Calculated properties

compound; space group; system; functional; remark; result
Sc₈Te₃; C2/m; -; r2SCAN; -; electrons outside the atoms per formula unit 0.12
interface of In₀.₄₃₇₅Al₀.₅Ga₀.₀₆₂₅As₀.₁₈₇₅P₀.₀₆₂₅Sb₀.₇₅ with In₀.₂₅Al₀.₂₅Ga₀.₅P₀.₂₅Sb₀.₇₅ on GaSb(110); -; -; HSE06+SOC; -; "electron barrier from the first layer into the second -0.241 eV; calculated first layer's gap 1.036 eV"
WFeRh₂; P4/mmm; -; r²SCAN+SOC; -; "orbital moments (spins along c, W) -0.031 μB; orbital moments (spins along a, W) -0.019 μB; orbital moments (spins along a, Fe) 0.062 μB"
film of CuS(0001) on Nb₃Sn(111); -; -; r²SCAN+rVV10; -; "work of separation 3.29 J/m²; shortest distance across 2.44 Å; contact potential 1.87 eV"
Co4Ni8Pt; C2/m; -; r²SCAN+SOC; -; magnetic anisotropy energy 0.077 meV per magnetic atom
PtAg5; Cmmm; -; r2SCAN; -; "field gradient Vzz (Pt) -1.10 ×10²¹ V/m²; field gradient's asymmetry (Pt) 0.78"
CaCo2GeP; I4mm; -; r2SCAN; With all its spins parallel, the crystal lies 2.9 meV per spin above this order in r2SCAN, which is far less than in the model. So its spins don't follow the model, and none of these values can be relied on; "Neel temperature 87 K; mean field temperature 132 K; Curie Weiss temperature -23 K; magnon bandwidth 217 meV; fastest magnon speed 85 km/s"
C₁₀H₁₀O₃; P1̄; -; r²SCAN+rVV10 shifted to the HSE06 gap; -; Abbe number 7.6
KZn₂(BO₃)Br₂; R32; 300 K; r2SCAN; -; "lattice thermal conductivity within one 100 nm grain (a) 1.5 W/(m K); lattice thermal conductivity within one 100 nm grain (b) 1.5 W/(m K); lattice thermal conductivity within one 100 nm grain (c) 0.65 W/(m K)"
Zn₅Te₄S; Imm2; -; r²SCAN+rVV10; -; "rms displacement at 298 K (S, a) 0.100 Å; rms displacement at 298 K (S, b) 0.099 Å; rms displacement at 298 K (S, c) 0.102 Å"
Bi₂CuIrO₈; Cmmm; -; r²SCAN+U; -; "field gradient Vzz (Ir) -16.7 ×10²¹ V/m²; field gradient's asymmetry (Ir) 0.60; quadrupole coupling size (Ir) 330 MHz; highest NQR line (Ir) 175 MHz"
C₁₀H₈N₆Se₂Zn; Cmce; S-for-N substitution (S_N), Wyckoff position 8f (0, 0.1, 0.86), chemical potentials set by the host's decomposition products; r²SCAN+rVV10 with HSE06 band edges; -; formation energy with Fermi level at valence band top (charge +1) 0.24 eV